DFT results

| compound | symmetry | method | result |
|---|---|---|---|
| HfMnLi4O6 | C2, no. 5 | r2SCAN+U | magnetization M 0.25 μB per atom |
| C16H20CuMo6N6O22 | P-1, no. 2 | r2SCAN+rVV10 | occupation n_3d per Cu atom 9.2; occupied Cu 3d band center relative to the valence band maximum -2.38 eV; occupation n_4d per Mo atom 3.4; occupied Mo 4d band center relative to the valence band maximum -4.94 eV; occupation n_2p per C atom 2.6; occupied C 2p band center relative to the valence band maximum -5.23 eV |
| ScCoAc2O6 | C2/m, no. 12 | r2SCAN+U | theoretical direct band gap 3.15 eV; theoretical band gap including spin-orbit coupling 3.09 eV; theoretical min. direct gap (incl. SOC) 3.11 eV |
| PtRuMg4Si2 | P-6m2, no. 187 | r²SCAN | interband part of Im ε(ω) at a photon energy of 3 eV 12; interband part of Im ε(ω) at a photon energy of 5 eV 8.8 |
| Al5Fe2V | I4/mmm, no. 139 | r²SCAN | elastic constant C11 214 GPa; elastic constant C12 111 GPa; elastic constant C13 93.6 GPa; elastic constant C33 185 GPa; elastic constant C44 106 GPa; elastic constant C66 143 GPa |
| BaCaGaGeN | P21/m | r²SCAN | elastic constant C44 30.2 GPa; elastic constant C55 33.2 GPa; elastic constant C66 35.6 GPa; elastic constant C15 5.9 GPa; elastic constant C25 -2.5 GPa; elastic constant C35 17.4 GPa |
| Ga2ZnAu2La | P-3m1, no. 164 | r²SCAN | real part of the dielectric function at 633 nm -1.4; imaginary part of the dielectric constant at a wavelength of 633 nm 17 |
| GaRu2Sc | P4/mmm, no. 123 | r²SCAN | DOS at E_F 0.86 per eV per atom |